DFT results

Q: What does r²SCAN+rVV10 give for CoPdNi4 (P2/m) (remark: doubtful: the cells may be in different spin or electronic states, so their differences needn't come from the stated change)?
A: The magnetic moment is 0.90 μ_B/atom.

Q: What does B3LYP give for NaGaAs (C2/m) (-3% biaxial strain in the (001) plane, other dimensions held)?
A: The calculated minimum direct band gap is 1.500 eV, the elastic strain energy is 13.01 meV atom⁻¹ and the direction-averaged in-plane stress σ_ip (positive for tension) is -3.063 GPa.

Task: estimate the r2SCAN meta-GGA result for HgCdSe2 (Cm).
Answer: lowest optical phonon frequency at Γ (imaginary shown as negative) 19.22 cm⁻¹

Task: estimate the v2-sregTM result for CuAlSTe (Cc) (+2% biaxial strain in the (001) plane).
Answer: calculated minimum direct band gap 1.536 eV